Calculated properties

tetragonal rutile VO$_{2}$ was studied in TPSS, where its D(E) averaged from about 0.2 eV below to about 0.2 eV above E$_{F}$ equals 0.479 states/eV per atom, its electron spin polarization in an energy window around E$_{F}$ equals 100 % and its largest single-site spin moment (m$_{max}$) equals 0.886 μB.

Within PBE, HfTiGeSi3 (space group C2) (-2.4% biaxial strain in the (010) plane) is found to have a D(E) averaged from about 0.2 eV below to about 0.2 eV above E$_{F}$ of 0.334 states/eV per atom, an E(ε) − E(0) of 23.86 meV per atom and a mean biaxial stress (tension positive) of -10.51 GPa.

Ba$_{2}$TiNbO$_{6}$ (space group #123) ((001) biaxial strain, ε$_{∥}$ = +2%, ε$_{⊥}$ = 0) was studied in PBE, where its D(E) averaged from about 0.2 eV below to about 0.2 eV above E$_{F}$ equals 0.232 states/eV per atom, its E(ε) − E(0) equals 12.23 meV per atom and its mean biaxial stress (tension positive) equals 7.079 GPa.

hcp Ir (space group P63/mmc) (+2% biaxial strain in the (0001) plane) was studied in AM05+SOC, where its D(E) averaged from about 0.2 eV below to about 0.2 eV above E$_{F}$ equals 1.285 states/eV per atom.